Within the study of a defect (r2SCAN, against HSE06's band edges), the F interstitial (F_{i}) in CaZnSi3O8 in P-1, #2 is found to have a defect's formation energy in mid-gap, under the growth that favours it of 1.29 eV and an interstitial's formation energy in mid-gap, from its element of -1.97 eV.
The Cl interstitial (Cl_{i}) in Sb4Se3S3 in Pmc21, #26 was studied in the study of a defect (r2SCAN+rVV10, against HSE06's band edges), where its defect's formation energy in mid-gap, under the growth that favours it equals 0.99 eV and its interstitial's formation energy in mid-gap, from its element equals -0.29 eV.
Within the study of a defect (r2SCAN, against HSE06's band edges), Nb at the Th position (Nb_{Th}) in Th2Se5 in Pbcn, #60 is found to have a defect's formation energy in mid-gap, under the growth that favours it of 2.20 eV.
Fe at the Ge position (Fe_{Ge}) in Be2Ge2As3P in C2, #5 was studied in the study of a defect (r2SCAN, against HSE06's band edges), where its defect's formation energy in mid-gap, under the growth that favours it equals 1.46 eV and its defect's formation energy in mid-gap on its cheapest site, under the growth that favours it equals 1.46 eV.